Simulation summary

r2SCAN+U+rVV10 predicts that CoWCl5 (space group C222_1, orthorhombic) has a density of 4.14 g/cm³ and an energy above competing phases of 106 meV/atom.
r2SCAN+rVV10 predicts that Si2O3ClF (space group R3m, rhombohedral) has a density of 2.27 g/cm³, an energy above competing phases of 37 meV/atom and a cohesive energy of 5.71 eV/atom.
r2SCAN gives Sc3TiAs2S2 (space group P4/mmm, tetragonal) a density of 4.43 g/cm³, an energy above competing phases of 70 meV/atom, a cohesive energy of 5.25 eV/atom and a states at Fermi level of 0.43 per eV per atom.
r2SCAN+rVV10 predicts that Cs2S (space group Pnma, orthorhombic) has a density of 4.23 g/cm³, an energy above competing phases of -170 meV/atom and a cohesive energy of 2.82 eV/atom. Experiment gives it a density of 4.19 g/cm³ (direct density measurement) and a cohesive energy of 2.74 eV per atom (heats of formation).
r2SCAN+D3 gives CsAgBi2S4 (space group Cmc2_1, orthorhombic) a density of 5.83 g/cm³ and an energy above competing phases of 23 meV/atom.
r2SCAN+rVV10 predicts that Rb2AgSe2 (space group I4/mmm, tetragonal) has a density of 4.65 g/cm³, an energy above competing phases of 67 meV/atom and a cohesive energy of 2.91 eV/atom.
r2SCAN+rVV10 predicts that Co2MnSe4 (space group Fd-3m, cubic) has a density of 6.24 g/cm³, an energy above competing phases of 30 meV/atom and a cohesive energy of 3.95 eV/atom.
r2SCAN predicts that RbLaI2Br2 (space group R-3m, rhombohedral) has a density of 4.17 g/cm³, an energy above competing phases of 69 meV/atom and a cohesive energy of 3.59 eV/atom.